With HISS, we obtain for the (010) surface of Na5Cl4Br [C2/m] (8.0 Å film) a CBM depth below vacuum of 1.62 eV. With HSE06, we obtain for the (010) surface of LiCdInSe3 [Cm] (6.3 Å film) an IP of 6.33 eV. Calculations on Mg substituting for In in Ca2Zn2In [P4/mbm] (1 in 6) with r2SCAN yield a DOS within ~0.4 eV of E<sub>F</sub> of 0.557 states/eV per atom. Calculations on Co<sub>3</sub>Pt<sub>3</sub>Ni [R3m] with PBEsol yield an average volume per atom of 12.8 Å3/atom. With HSE06, we obtain for Ge substituting for Ga in Ti2Ru3Ga [P-3m1] (1 in 6) a substitutional energy of -0.54 eV. Calculations on S substituting for N (next to 5 Hf and 1 Ti) in Hf2TiN3 [P21/m] (1 in 12) with HSE06 yield a DOS within ~0.4 eV of E<sub>F</sub> of 0.290 states/eV per atom. With r2SCAN, we obtain for a thin (110)-oriented layer of ScAuAgGa (about 9 Å thick) a DOS within ~0.2 eV of E<sub>F</sub> of 0.476 states/eV per atom. Calculations on IrSbS (010) [Pca2<sub>1</sub>] (12.0 Å film) with r2SCAN yield a CBM depth below vacuum of 4.56 eV.